Simulation summary

[DFT-PBEsol] tetragonal HfGaS (P4/nmm, tetragonal), neutral S-on-Ga antisite defect, supercell size: 48 atoms (remark: doubtful): DOS within ~0.4 eV of EF = 0.275 states/eV per atom
[DFT-PBEsol] filled beta-Mn-type Mo₃Ni₂N, O at the N position, substituted fraction x = 1/4 (remark: doubtful: the average over energy may be far from the value at the Fermi level itself, and can even change the other way): DOS within ~0.4 eV of EF = 0.608 states/eV per atom
[mBEEF] tetragonal MgY₂Ni (P4/mmm, tetragonal): DOS within ~0.4 eV of EF = 0.707 states/eV per atom
[DFT-PBEsol] tetragonal Mo₂NiAl₅ (P4/mmm, tetragonal), Mn at the Mo position (next to 12 Al), substituted fraction x = 1/8: DOS within ~0.4 eV of EF = 0.699 states/eV per atom, spin polarization around the Fermi energy = 2.11 %, total spin moment per cell = 1.112 μ_B, maximum spin magnetic moment on a single atom = 1.962 μ_B